First-principles data

| Compound | Symmetry | Case | Method | Remark | Result |
|---|---|---|---|---|---|
| amorphous ternary oxide containing gallium and zinc in a mole ratio of 1 to 1 | - | Ga atom (neighbours O at 1.85, 1.85 and 1.92 Å; H at 1.54 Å; nearest metal Ga at 3.08 Å; 1.54 Å from the defect) at an O vacancy holding two H (charge 0; as two H on metals; the missing O was bonded to 2 Ga and 1 Zn; nearest metals Ga at 1.7 Å, Ga at 2.9 Å, Ga at 3.1 Å, Zn at 3.6 Å and Ga at 3.7 Å) | LAK ΔSCF on r2SCAN geometries | not checked against measurements; a learned potential made the glass; includes a lasting rearrangement of the glass | Ga 2p core-level shift (CLS) from the mean Ga binding energy in the pristine film -0.19 eV |
| a-InGaZnO4 | - | Ga atom (with a share of the trapped electrons; neighbours O at 1.94, 1.95 and 1.97 Å; nearest metal Zn at 2.44 Å; 1.47 Å from the defect) at an O vacancy with one H 3.4 Å away (charge -1; as H on metal; the missing O was bonded to 3 In and 1 Ga; the metals nearest to the vacant site are Ga at 1.5 Å, Zn at 1.9 Å, Ga at 2.2 Å, Zn at 3.2 Å and Ga at 3.3 Å) | LAK ΔSCF on r2SCAN geometries | not checked against measurements; a learned potential made the glass; metals trap two of the electrons, and in HSE06 such forms are almost never as stable as charge +1; without the cell's charged background, about 0.2 eV higher per unit of positive charge | Ga 2p core-level shift (CLS) from the mean Ga binding energy in the pristine film -0.26 eV |
| wurtzite GaN | P63mc | S on N's site next to Zn on Ga's site, charge 0, atom: Ga with 3 N at 1.92 Å and 1 S at 2.23 Å, 2.2 Å from the defect | HSE06 ΔSCF on r2SCAN geometries | such values missed their lab check, which had only other elements | ΔEB(Ga 2p) relative to the perfect crystal 0.33 eV |
| amorphous In-Ga oxide (In:Ga = 1:5) | - | Ga atom (neighbours O at 1.81, 1.83, 1.86 and 1.87 Å; nearest metal Ga at 3.02 Å; 2.45 Å from the defect) at interstitial H (charge +1; as a hydroxyl; nearest metals Ga at 2.4 Å, Ga at 2.5 Å, Ga at 2.6 Å, Ga at 3.0 Å and Ga at 3.4 Å) | HSE06 ΔSCF on r2SCAN geometries | not checked against measurements; a learned potential made the glass; without the cell's charged background, about 0.2 eV higher per unit of positive charge | Ga 2p core-level shift (CLS) from the mean Ga binding energy in the pristine film 0.17 eV |
| amorphous 2:3:1 indium-gallium-zinc oxide | - | Ga atom (neighbours O at 1.80, 1.85, 1.85 and 1.86 Å; nearest metal In at 2.98 Å; 3.42 Å from the defect) at an O vacancy (charge +2; the missing O was bonded to 2 Ga and 1 Zn; nearest metals Ga at 1.7 Å, Ga at 2.3 Å, Zn at 2.5 Å, Ga at 3.4 Å and Zn at 3.7 Å) | LAK ΔSCF on r2SCAN geometries | not checked against measurements; a learned potential made the glass; includes a lasting rearrangement of the glass; without the cell's charged background, about 0.2 eV higher per unit of positive charge | Ga 2p core-level shift (CLS) from the mean Ga binding energy in the pristine film -0.02 eV |
| amorphous Ga-Zn oxide (Ga:Zn = 1:2) | - | Ga atom (with a share of the trapped electrons; neighbours O at 1.91, 1.93 and 2.00 Å; nearest metal Zn at 2.47 Å; 1.42 Å from the defect) at an O vacancy (charge 0; the missing O was bonded to 1 Ga and 3 Zn; nearest metals Ga at 1.4 Å, Zn at 2.0 Å, Zn at 2.4 Å, Zn at 2.5 Å and Ga at 3.4 Å) | LAK ΔSCF on r2SCAN geometries | not checked against measurements; a learned potential made the glass; includes a lasting rearrangement of the glass | Ga 2p core-level shift (CLS) from the mean Ga binding energy in the pristine film -0.66 eV |
| amorphous Ga2O3 | - | Ga atom (neighbours O at 1.83, 1.84 and 1.87 Å; H at 1.53 Å; nearest metal Ga at 3.01 Å; 1.53 Å from the defect) at interstitial H (charge -1; as H on metal; nearest metals Ga at 1.5 Å, Ga at 2.6 Å, Ga at 2.6 Å, Ga at 2.7 Å and Ga at 3.4 Å) | HSE06 ΔSCF on r2SCAN geometries | not checked against measurements; a learned potential made the glass; usually not the lowest form at this charge; without the cell's charged background, about 0.2 eV higher per unit of positive charge | Ga 2p core-level shift (CLS) from the mean Ga binding energy in the pristine film -0.68 eV |
| amorphous 3:1:2 indium-gallium-zinc oxide | - | Ga atom (with a share of the trapped electrons; neighbours O at 1.88, 1.88, 2.08 and 2.14 Å; nearest metal In at 2.71 Å; 1.79 Å from the defect) at an O vacancy with one H 2.3 Å away (charge -1; as H on metal; the missing O was bonded to 3 In and 1 Ga; the metals nearest to the vacant site are Ga at 1.8 Å, In at 2.1 Å, In at 2.3 Å, In at 2.7 Å and Zn at 3.0 Å) | r2SCAN ΔSCF | not checked against measurements; a learned potential made the glass; the structure isn't a minimum in HSE06; it may ionize in a larger cell; metals trap two of the electrons, and in HSE06 such forms are almost never as stable as charge +1; without the cell's charged background, about 0.2 eV higher per unit of positive charge | Ga 2p core-level shift (CLS) from the mean Ga binding energy in the pristine film -0.80 eV |
| epitaxial Al0.25Ga0.75N constrained to the in-plane lattice of its GaN(0001) substrate | - | Ga atom (bonded to 1 H at 1.83 Å and 4 N at 1.97 to 2.03 Å; bonded to the added H; 1.6 Å into the GaN from the interface at the N face (000-1) of GaN) at interstitial H (charge -1; 2.3 Å into the GaN from the interface at the N face (000-1) of GaN) in a stack | r2SCAN ΔSCF on HSE06 geometries | atoms' shifts narrowly missed their lab check; one small model of the interface; the alloy is an ordered stand-in | Ga 2p BE shift (reference: mean line position inside defect-free GaN) -0.73 eV |
| amorphous ternary oxide containing gallium and zinc in a mole ratio of 2 to 1 | - | Ga atom (neighbours O at 1.86, 1.88 and 1.94 Å; H at 1.56 Å; nearest metal Ga at 3.13 Å; 1.56 Å from the defect) at an O vacancy holding one H (charge -1; as H on metal; the missing O was bonded to 3 Ga; nearest metals Ga at 1.5 Å, Ga at 1.7 Å, Ga at 2.1 Å, Zn at 3.6 Å and Ga at 3.6 Å) | r2SCAN ΔSCF | not checked against measurements; a learned potential made the glass; metals trap two of the electrons; without the cell's charged background, about 0.2 eV higher per unit of positive charge | Ga 2p core-level shift (CLS) from the mean Ga binding energy in the pristine film -0.18 eV |
| amorphous ternary oxide containing gallium and zinc in a mole ratio of 5 to 1 | - | Ga atom (with a share of the trapped electrons; neighbours O at 1.86, 1.94 and 1.94 Å; nearest metal Ga at 2.54 Å; 4.01 Å from the defect) at interstitial H (charge -1; as a hydroxyl; nearest metals Ga at 2.3 Å, Ga at 2.3 Å, Zn at 3.0 Å, Ga at 3.0 Å and Ga at 3.1 Å) | LAK ΔSCF on r2SCAN geometries | not checked against measurements; a learned potential made the glass; the structure isn't a minimum in HSE06; metals trap two of the electrons; without the cell's charged background, about 0.2 eV higher per unit of positive charge | Ga 2p core-level shift (CLS) from the mean Ga binding energy in the pristine film -0.26 eV |
| amorphous 3:2:1 indium-gallium-zinc oxide | - | Ga atom (neighbours O at 1.84, 1.92, 2.00 and 2.02 Å; H at 1.75 Å; nearest metal In at 3.04 Å; 1.75 Å from the defect) at an O vacancy holding one H (charge +1; as H on metal; the missing O was bonded to 2 In and 1 Ga; nearest metals Ga at 1.8 Å, In at 2.2 Å, In at 2.3 Å, In at 3.6 Å and Ga at 3.7 Å) | HSE06 ΔSCF on r2SCAN geometries | not checked against measurements; a learned potential made the glass; without the cell's charged background, about 0.2 eV higher per unit of positive charge | Ga 2p core-level shift (CLS) from the mean Ga binding energy in the pristine film -0.09 eV |
| α-aluminum oxide | - | complex formed by a missing O atom and a substitutional Ga impurity at the Al site, charge -2, atom: Ga with 4 O at 2.13 to 2.73 Å and 3 Al at 2.33 to 2.65 Å, part of the defect | PBEsol ΔSCF on r2SCAN geometries | such values missed their lab check, which had only other elements | Ga 2p core-level binding energy shift relative to substitutional Ga on the Al site in charge state 0 -2.68 eV |
| aluminum nitride | - | complex formed by a substitutional S impurity at the N site and a substitutional Ga impurity at the Al site, charge -1, atom: Ga with 3 N at 2.06 to 2.08 Å, 1 S at 2.44 Å and 2 Al at 2.44 to 2.45 Å, part of the defect | PBEsol ΔSCF on r2SCAN geometries | such values missed their lab check, which had only other elements | Ga 2p core-level binding energy shift relative to substitutional Ga on the Al site in charge state 0 -1.63 eV |
| Al2O3/Al0.25Ga0.75N(0001) interface | - | Ga atom (bonded to 1 O at 1.91 Å and 3 N at 1.93 to 1.97 Å; 3.5 Å from the defect's centre; 0.9 Å into the Al0.25Ga0.75N from the interface at the Ga face (0001) of Al0.25Ga0.75N) at interstitial H (charge +1; 0.7 Å into the amorphous Al2O3 from the interface at the Ga face (0001) of Al0.25Ga0.75N) in a stack | HSE06 ΔSCF | atoms' shifts narrowly missed their lab check; one small model of the interface; the glass has partly ordered; a bond of the stack has broken | Ga 2p BE shift (reference: mean line position inside defect-free Al0.25Ga0.75N) 0.84 eV |
| Si3N4 on the polar faces of GaN | - | Ga atom (bonded to 1 H at 1.81 Å and 4 N at 1.97 to 2.02 Å; bonded to the added H; 4.0 Å into the GaN from the interface at the N face (000-1) of GaN) at interstitial H (charge -1; 4.7 Å into the GaN from the interface at the N face (000-1) of GaN) in a stack | r2SCAN ΔSCF on HSE06 geometries | atoms' shifts narrowly missed their lab check; one small model of the interface | Ga 2p core-level shift relative to the same atom in the defect-free structure -0.70 eV |
| amorphous In-Ga-Zn oxide (In:Ga:Zn = 4:1:1) | - | Ga atom (with a share of the trapped electrons; neighbours O at 1.94, 1.95, 1.97 and 2.19 Å; nearest metal In at 2.81 Å; 1.69 Å from the defect) at an O vacancy with one H 2.6 Å away (charge -1; as H on metal; the missing O was bonded to 3 In and 1 Zn; the metals nearest to the vacant site are Ga at 1.7 Å, In at 1.7 Å, In at 2.5 Å, In at 2.9 Å and Zn at 3.2 Å) | r2SCAN ΔSCF | not checked against measurements; a learned potential made the glass; metals trap two of the electrons, and in HSE06 such forms are almost never as stable as charge +1; without the cell's charged background, about 0.2 eV higher per unit of positive charge | Ga 2p core-level shift (CLS) from the mean Ga binding energy in the pristine film -0.42 eV |
| amorphous 1:1:4 indium-gallium-zinc oxide | - | Ga atom (neighbours O at 1.81, 1.82, 1.85 and 1.87 Å; nearest metal Zn at 3.10 Å), non-defective cell, melt-quench realization 6 | r2SCAN ΔSCF | not checked against measurements; a learned potential made the glass | Ga 2p core-level shift (CLS) from the mean Ga binding energy in the pristine film -0.40 eV |
| amorphous 1:3:6 indium-gallium-zinc oxide | - | Ga atom (with a share of the trapped electrons; neighbours O at 1.86, 1.87 and 1.88 Å; nearest metal Zn at 2.58 Å; 1.71 Å from the defect) at an O vacancy with one H 2.9 Å away (charge -1; as H on metal; the missing O was bonded to 1 Ga and 3 Zn; the metals nearest to the vacant site are Zn at 1.7 Å, Ga at 1.7 Å, Zn at 1.7 Å, Zn at 2.6 Å and Zn at 2.9 Å) | r2SCAN ΔSCF | not checked against measurements; a learned potential made the glass; metals trap two of the electrons, and in HSE06 such forms are almost never as stable as charge +1; without the cell's charged background, about 0.2 eV higher per unit of positive charge | Ga 2p core-level shift (CLS) from the mean Ga binding energy in the pristine film -0.66 eV |